Computed values

According to PBEsol, rhombohedral Fe2AsBr (space group R3m) (remark: not the ground state) has a density of states within about 0.2 eV of the Fermi level of 0.821 states/eV per atom, a mean Fermi velocity of 1.271 10⁵ m/s, a spin polarisation near the Fermi level of -61.77 % and a largest spin moment on one atom of 2.831 μB.
According to r²SCAN, tetragonal Cr5W2 (space group I4/mmm) has a volume of 13 Å³/atom.